MS2 run on 51R-silicon carbide [R3m, #160] finished: theoretical bandgap = 2.31 eV [measured: SiC (4H, P63mc): band gap 3.27 eV (indirect, exciton gap)]